First-principles data

According to r²SCAN, NiFe2Nb (P4/mmm) has a reflectivity (450 nm) of 60 %, a reflectivity (550 nm) of 63 %, a reflectivity (633 nm) of 60 % and a reflectivity (650 nm) of 59 %.

At the r²SCAN level, Mn2NbGa (P4/mmm) shows a Mn 3d PDOS at EF (states/eV/Mn atom) of 0.64, a Nb 4d PDOS at EF (states/eV/Nb atom) of 0.57, a Ga 4s PDOS at EF (states/eV/Ga atom) of 0.060 and a Ga 4p PDOS at EF (states/eV/Ga atom) of 0.18.

According to r²SCAN, ordered Sr1.25Ca0.75Si (Pm) has an average electron effective mass of 0.27 m0.

According to r²SCAN+U, Ra2CuP2O8 (C2/m) has a volume of 17.0 Å³/atom.

At the r²SCAN level, SnCuCoTi (F-43m) shows a Co spin moment magnitude (with SOC) of 0.88 μ_B.

According to r²SCAN, HfNbFeSi2 (C2/m) has a ΔEf of -0.65 eV/atom.

At the r²SCAN level, Ga4PdRuSc2 (Amm2) shows a scandium 3d occupation number per atom of 1.7, a mean energy of the filled scandium 3d states measured from the Fermi level of -1.98 eV, a ruthenium 4d occupation number per atom of 7.5, a mean energy of the filled ruthenium 4d states measured from the Fermi level of -2.04 eV, a palladium 4d occupation number per atom of 9.2 and a mean energy of the filled palladium 4d states measured from the Fermi level of -3.85 eV.

According to r²SCAN+rVV10, Mo4GaTe8 (F-43m) has a ΔEf of -0.30 eV/atom.

At the r²SCAN level, RbNaTa2O6 (P4/mmm) shows an energy spacing of the two uppermost valence bands of 0.00 eV.

At the r²SCAN level, Sn4Pd5Ba2 (Fmmm) shows a volume of 24.6 Å³/atom.

According to r²SCAN, Ni2La3Si3 (Cmcm) (remark: metallic, and in good metals electrons carry most of the heat) has a bulk/shear modulus ratio of 2.09, a longitudinal speed of sound of 4.75 km/s, a sound velocity vT (shear mode) of 2.57 km/s, an average elastic wave velocity vm of 2.86 km/s, a T_Debye of 305 K and a κ_min of 0.70 W/(m K).

At the r²SCAN+U shifted to the HSE06 gap level, NiZnF6 (R-3) shows a refractive index for 589 nm light polarised normal to the c axis of 2.03 and an index of refraction along c at a wavelength of 589 nm of 2.08.